Calculated properties

Within r2SCAN+rVV10, C<sub>4</sub>H<sub>4</sub>Ag<sub>2</sub>O<sub>4</sub>S (P2<sub>1</sub>/c) is found to have a density-of-states mass of conduction electrons of 3.0 mₑ, a conduction-band effective DOS at 300 K of 1.3e+20 per cm³, an energy difference between the first and second conduction bands of 0.00 eV, a hole effective mass m<sub>p</sub>* of 3.0 mₑ, an effective hole mass for density of states calculations of 4.4 mₑ and a N<sub>V</sub> (300 K) of 2.3e+20 per cm³.
Within r2SCAN meta-GGA, Sc<sub>4</sub>SiTe<sub>2</sub>S (P2/m) is found to have a bulk elastic modulus of 77 GPa.
LiCd<sub>2</sub>MoF<sub>8</sub> (Cmmm) was studied in r2SCAN+U, where its ΔE<sub>hull</sub> equals 38 meV atom⁻¹ and its density equals 4.81 g/cc.
Within r2SCAN meta-GGA, Ni8Ru (I4/mmm) is found to have a principal EFG component V<sub>zz</sub> at the Ru site of -0.65 ×10²¹ V/m², an EFG asymmetry parameter η at the Ru site of 0.00, a magnitude of e²qQ/h at the Ru site of 7.28 MHz and a highest Ru NQR frequency of 2.18 MHz.